At the r²SCAN-D4/SMD//B3LYP-D4 with 12 explicit outer waters level, the reaction [Pd(SO4)(H2O)3](aq) ⇌ [Pd(SO4)(OH)(H2O)2]⁻(aq) + H⁺(aq) (ligand, in any protonation state: sulfate) (remark: the same calculation in ωB97M-V/SMD missed its lab check; the method's mean absolute error on like measurements is 2.6 log units) shows a pK_a at 25 °C of 6.0.
At the r²SCAN-D4/SMD//B3LYP-D4 with 12 explicit outer waters level, the aqueous equilibrium [Au(C2H3O2)(H2O)3]²⁺ ⇌ [Au(C2H3O2)(OH)(H2O)2]⁺ + H⁺ (ligand, in any protonation state: acetate) (remark: the same calculation in ωB97M-V/SMD missed its lab check; the method's mean absolute error on like measurements is 2.6 log units) shows a pK_a at 25 °C of -5.1.
At the PBE0-D3(BJ)/SMD//B3LYP-D4 with 12 explicit outer waters level, the aqueous acid–base equilibrium [Sr(C6H6O7)(H2O)6] ⇌ [Sr(C6H5O7)(H2O)5]⁻ + H⁺ + H2O (ligand, in any protonation state: citrate) (remark: the same calculation in ωB97M-V/SMD missed its lab check; the method's mean absolute error on like measurements is 2.2 log units) shows a pK_a at 25 °C of 0.9.
At the LC-ωPBE-D3(BJ)/SMD//B3LYP-D4 with no outer waters and a literature proton hydration energy level, the aqueous equilibrium [WO(H2PO4)2(OH)2(H2O)] ⇌ [WO2(H2PO4)2(OH)(H2O)]⁻ + H⁺ (ligand, in any protonation state: phosphate) (remark: the same calculation in ωB97M-V/SMD missed its lab check; the method's mean absolute error on like measurements is 4.1 log units) shows a pK_a at 25 °C of -3.4.
According to ωB97M-V/C-PCM//B3LYP-D4 with no outer waters and a literature proton hydration energy, the aqueous equilibrium [Ce(C6H4O2)2(H2O)4]⁻ ⇌ [Ce(C6H4O2)2(OH)(H2O)]²⁻ + 2 H2O + H⁺ (ligand, in any protonation state: catecholate) (remark: the same calculation in ωB97M-V/SMD missed its lab check) has a pK_a at 25 °C of 13.9.
According to LC-ωPBE-D3(BJ)/SMD//B3LYP-D4 with no outer waters and a literature proton hydration energy, the acid–base equilibrium [Co(C6H5N3)(H2O)5]³⁺ ⇌ H⁺ + [Co(C6H5N3)(OH)(H2O)4]²⁺ in aqueous medium (ligand, in any protonation state: benzotriazole) (remark: the same calculation in ωB97M-V/SMD missed its lab check; the method's mean absolute error on like measurements is 4.1 log units) has a pK_a at 25 °C of -2.2.
According to LC-ωPBE-D3(BJ)/SMD//B3LYP-D4 with no outer waters and a literature proton hydration energy, [La(C6H4O2)(H2O)7]⁺(aq) ⇌ [La(C6H4O2)(OH)(H2O)4](aq) + 2 H2O + H⁺(aq) (ligand, in any protonation state: catecholate) (remark: the same calculation in ωB97M-V/SMD missed its lab check; the method's mean absolute error on like measurements is 4.1 log units) has a pK_a at 25 °C of 13.4.
According to PBE0-D3(BJ)/SMD//B3LYP-D4 with 12 explicit outer waters, H⁺ release from aqueous [Au(SO4)(H2O)3]⁺ to form dissolved [Au(SO4)(OH)(H2O)2] (ligand, in any protonation state: sulfate) (remark: the same calculation in ωB97M-V/SMD missed its lab check; the method's mean absolute error on like measurements is 2.2 log units) has a pK_a at 25 °C of -1.6.
According to ωB97M-V/SMD//B3LYP-D4 with no outer waters and a literature proton hydration energy, the aqueous equilibrium [Bi(H3SiO4)(H2O)7]²⁺ ⇌ [Bi(H3SiO4)(OH)(H2O)5]⁺ + H2O + H⁺ (ligand, in any protonation state: silicate) (remark: this method missed its lab check; the method's mean absolute error on like measurements is 4.1 log units) has a pK_a at 25 °C of -0.4 and a standard reaction Gibbs energy at 25 °C of -2.4 kJ/mol.
According to ωB97M-V/SMD//B3LYP-D4 with 12 explicit outer waters, H⁺ release from aqueous [Pb(CH2N5)(H2O)4]⁺ to form dissolved [Pb(CH2N5)(OH)(H2O)3] (ligand, in any protonation state: 5-aminotetrazolate) (remark: this method missed its lab check; the method's mean absolute error on like measurements is 1.6 log units) has a pK_a at 25 °C of 7.6 and a standard reaction Gibbs energy at 25 °C of 43.2 kJ/mol.
According to ωB97M-V/SMD//B3LYP-D4 with 12 explicit outer waters, the aqueous equilibrium [Ca(C2H7O7P2)(H2O)5]⁺ ⇌ [Ca(C2H6O7P2)(H2O)5] + H⁺ (ligand, in any protonation state: 1-hydroxyethane-1,1-diphosphonate) (remark: this method missed its lab check; the method's mean absolute error on like measurements is 1.6 log units) has a pK_a at 25 °C of 1.2 and a standard reaction Gibbs energy at 25 °C of 7.0 kJ/mol.
At the r²SCAN-D4/SMD//B3LYP-D4 with no outer waters and a literature proton hydration energy level, the aqueous equilibrium [Co(C10H12N2O8)(H2O)]²⁻ ⇌ [Co(C10H12N2O8)(OH)]³⁻ + H⁺ (ligand, in any protonation state: ethylenediaminetetraacetate) (remark: the same calculation in ωB97M-V/SMD missed its lab check; the method's mean absolute error on like measurements is 4.0 log units) shows a pK_a at 25 °C of 18.2.
At the LC-ωPBE-D3(BJ)/SMD//B3LYP-D4 with no outer waters and a literature proton hydration energy level, the reaction of [Y(C4H4O6)(H2O)5]⁺ with H2O in water to give [Y(C4H3O6)(H2O)6] and H⁺ (ligand, in any protonation state: L-tartrate) (remark: the same calculation in ωB97M-V/SMD missed its lab check; the method's mean absolute error on like measurements is 4.1 log units) shows a pK_a at 25 °C of 14.2.
At the ωB97M-V/SMD//B3LYP-D4 with no outer waters and a literature proton hydration energy level, the reaction of [Hg(C2H5NO2)(OH)]⁺ with H2O in water to give [Hg(C2H4NO2)(OH)(H2O)] and H⁺ (ligand, in any protonation state: glycinate) (remark: this method missed its lab check; the method's mean absolute error on like measurements is 4.1 log units) shows a pK_a at 25 °C of 0.9 and a standard reaction Gibbs energy at 25 °C of 4.9 kJ/mol.
At the r²SCAN-D4/SMD//B3LYP-D4 with 12 explicit outer waters level, the aqueous equilibrium [Pt(C2H3O2)(H2O)3]⁺ ⇌ [Pt(C2H3O2)(OH)(H2O)2] + H⁺ (ligand, in any protonation state: acetate) (remark: the same calculation in ωB97M-V/SMD missed its lab check; the method's mean absolute error on like measurements is 2.6 log units) shows a pK_a at 25 °C of -0.3.
According to ωB97M-V/C-PCM//B3LYP-D4 with no outer waters and a literature proton hydration energy, the aqueous equilibrium [Fe(C4H5O6)(H2O)4]⁺ ⇌ [Fe(C4H4O6)(H2O)3] + H2O + H⁺ (ligand, in any protonation state: L-tartrate) (remark: the same calculation in ωB97M-V/SMD missed its lab check) has a pK_a at 25 °C of -1.6.